1. platinum titanium oxide Pt$_{2}$TiO$_{6}$ [Pbcn, orthorhombic]: r²SCAN+U shear modulus μ 105 GPa, Young's modulus E 274 GPa
2. protactinium niobium oxide PaNbO$_{5}$ [C2/m, monoclinic]: r²SCAN shear modulus μ 51 GPa, Young's modulus E 138 GPa
3. scandium tin nitride Sc$_{3}$SnN [Pm-3m, cubic]: r²SCAN shear modulus μ 83 GPa, Young's modulus E 201 GPa
4. tantalum molybdenum rhenium nitride Ta$_{4}$MoReN$_{4}$ [P4/mmm, tetragonal]: r²SCAN shear modulus μ 203 GPa, Young's modulus E 509 GPa